First-principles data

Q: What does QSGW give for In₃SbAs₂ in #36?
A: The smallest direct gap from quasiparticle self-consistent GW is 0.48 eV.